Formula; Space group; System; Functional; Calculated Eg [eV]
B3Co6GeHf3Si2; Fmm2; (001) biaxial strain, ε = -1.5%; MVS; 0.00